Computed values

With r2SCAN, we obtain for tetragonal HfTi2Pd4Sb4 (space group I-42m, #121) (remark: without LO-TO splitting) a highest optical phonon frequency at Γ of 243 1/cm.

With r2SCAN, we obtain for hexagonal Eu(OH)3 (space group P63/m, #176) (remark: Force constants that were fitted to randomly displaced supercells do give a clearly imaginary mode, which these waves may have missed; without LO-TO splitting) a highest optical phonon frequency at Γ of 3796 1/cm.